barium copper titanium oxide Ba3CuTi2O8 (C2/m, No. 12) by HSE06 -> theoretical band gap E_g 3.89 eV
cesium rubidium hydride Cs2RbH3 (I4/mmm, No. 139) by r2SCAN+rVV10 -> distance between the nearest rubidium and hydrogen atoms 2.97 Å, distance between the nearest cesium and hydrogen atoms 3.10 Å
C4H12BrP (P63mc) by r2SCAN+rVV10 -> energy separation between the two highest valence bands 0.00 eV
Cs2TlAsF6 (Fm-3m) by r2SCAN shifted to the HSE06 gap -> direct-transition absorption onset at α = 10 × 10⁴ cm⁻¹ 4.16 eV, direct optical absorption coefficient α at λ = 589 nm 0.00 per μm, theoretical maximum power conversion efficiency of a 0.5 μm thick solar cell from direct absorption 1.3 %